First-principles data

compound & space group & functional & result \\
\hline
Cu6 O8 Sc1 & Fm-3m & r2SCAN meta-GGA & number of electrons in occupied 3d states per Cu atom 9.2; occupied Cu 3d band center relative to the Fermi level -3.09 eV; number of electrons in occupied 3d states per Sc atom 1.1; occupied Sc 3d band center relative to the Fermi level -4.22 eV; number of electrons in occupied 2p states per O atom 5.1; occupied O 2p band center relative to the Fermi level -4.31 eV \\
La3 S2 Sn1 & Immm & r²SCAN+rVV10 & Fermi-level density of states 0.38 per eV per atom \\
Ga1 Mg1 N1 O1 & Pca2$_1$ & r2SCAN meta-GGA & electron band mass 0.27 m_0 \\
Mg2Ir5BeB2 & P4/mbm & r2SCAN meta-GGA & K$_0$ 239 GPa \\
Cs3Tl3GeBr8 & R-3m & r²SCAN+rVV10 & E$_{hull}$ 78 meV per atom; energy of cohesion 2.95 eV per atom; mass density 4.54 g/cm³; ΔE$_f$ with SOC -1.229 eV per atom \\
Ge2 Nb1 Ni4 & P4$_2$/mnm & r2SCAN meta-GGA & average partial charge on niobium by Bader partitioning 1.26 e; average partial charge on nickel by Bader partitioning -0.18 e; average partial charge on germanium by Bader partitioning -0.28 e \\
NbIrGa & P-62m & r2SCAN meta-GGA & ρλ product along the least favorable axis 31.9 ×10⁻¹⁶ Ω m² \\
Ca2 Ge1 La1 N1 & P4/mmm & r2SCAN meta-GGA & interband part of Im ε(ω) at a photon energy of 0.5 eV 11; interband part of Im ε(ω) at a photon energy of 0.75 eV 9.7; interband part of Im ε(ω) at a photon energy of 1 eV 8.4; interband part of Im ε(ω) at a photon energy of 1.25 eV 8.0; interband part of Im ε(ω) at a photon energy of 1.5 eV 7.8; interband part of Im ε(ω) at a photon energy of 2 eV 8.4 \\
Ag1 Au4 Ba2 Ge3 & P-4m2 & r2SCAN meta-GGA & EFG V$_{zz}$ (Ba) -1.99 ×10²¹ V/m²; asymmetry parameter of the electric field gradient at Ba 0.36; Ba quadrupolar coupling magnitude 11.3 MHz; highest-frequency Ba NQR line 5.78 MHz; EFG V$_{zz}$ (Ag) 7.79 ×10²¹ V/m²; asymmetry parameter of the electric field gradient at Ag 0.00 \\
Ga6 Nb1 Ti1 & P4/mmm & r2SCAN meta-GGA & number of electrons in occupied 3d states per Ti atom 3.1; occupied Ti 3d band center relative to the Fermi level -1.68 eV; number of electrons in occupied 4d states per Nb atom 4.6; occupied Nb 4d band center relative to the Fermi level -2.49 eV; number of electrons in occupied 4s states per Ga atom 1.0; occupied Ga 4s band center relative to the Fermi level -6.66 eV \\
Ge1 Nb1 S2 & P6$_3$/mmc & r2SCAN meta-GGA & real relative permittivity (n² − k²) at 633 nm 11; imaginary part of the relative permittivity at 633 nm 12 \\
Er5 Tl3 & P6$_3$/mcm & r2SCAN meta-GGA & absorption cross section per unit volume of a small sphere in water from 400 to 700 nm 21 μm²/μm³; absorption cross section per unit volume of a small sphere in water from 700 to 1350 nm 5.6 μm²/μm³ \\
Cu4 Pd1 Y5 & P4/mmm & r2SCAN meta-GGA & interband part of Im ε(ω) at a photon energy of 3 eV 6.2; interband part of Im ε(ω) at a photon energy of 5 eV 8.8 \\
Be1 Co1 Ga1 Ti1 & F-43m & r²SCAN with spin–orbit coupling & r2SCAN band gap with spin-orbit coupling 0.48 eV \\
Pt2GaCrO8 & Cmmm & r2SCAN meta-GGA & shear modulus of elasticity 98.9 GPa; E 261 GPa; Poisson ratio 0.32; mass density 8.63 g/cm³; modulus of hydrostatic compression 240 GPa; A^U 3.5 \\
Sc2CO & C2/c & r2SCAN meta-GGA & interband part of Im ε(ω) at a photon energy of 0.5 eV 6.4; interband part of Im ε(ω) at a photon energy of 0.75 eV 8.5; interband part of Im ε(ω) at a photon energy of 1 eV 9.9; interband part of Im ε(ω) at a photon energy of 1.25 eV 9.1; interband part of Im ε(ω) at a photon energy of 1.5 eV 8.3; interband part of Im ε(ω) at a photon energy of 2 eV 7.6 \\